First-principles data

When a substrate-free Hf0.5Zr0.5O2 film 6 cation layers thick, cut parallel to the (100) plane of the antipolar Pbca crystal (indexed on a 10.0 × 5.2 × 5.1 Å cell, Hf and Zr in alternate planes, 2×1 cell, bare) is calculated with r2SCAN on r2SCAN+rVV10 geometries (remark: not checked against measurements), the surface energy σ (mean of both faces) is 1.82 J m-2, the relative energy ΔE referenced to monoclinic P21/c bulk is 542.4 meV per cation, the ΔE_bulk of the parent phase relative to the m-phase (P21/c) is 40.9 meV per cation and the absolute electrostatic potential energy difference between the vacuum regions on either side of the slab is 0.00 eV.

We ran one-shot HSE06 on r2SCAN+rVV10 orbitals and geometries on a substrate-free HfO2 film 3 cation layers thick, cut parallel to the (210) plane of the antipolar Pbca crystal (indexed on a 10.0 × 5.2 × 5.0 Å cell, bare) (remark: not checked against measurements; it may have no barrier to the lower form; only metastable) and found that its surface energy σ (mean of both faces) is 1.87 J m-2 and its relative energy ΔE referenced to monoclinic P21/c bulk is 1474.8 meV per cation.

When a substrate-free ZrO2 film 8 cation layers thick, cut parallel to the (210) plane of the antipolar Pbca crystal (indexed on a 10.1 × 5.3 × 5.1 Å cell, bare) is calculated with r2SCAN on r2SCAN+rVV10 geometries (remark: not checked against measurements), the surface energy σ (mean of both faces) is 1.63 J m-2, the relative energy ΔE referenced to monoclinic P21/c bulk is 511.9 meV per cation, the ΔE_bulk of the parent phase relative to the m-phase (P21/c) is 39.8 meV per cation and the absolute electrostatic potential energy difference between the vacuum regions on either side of the slab is 0.00 eV.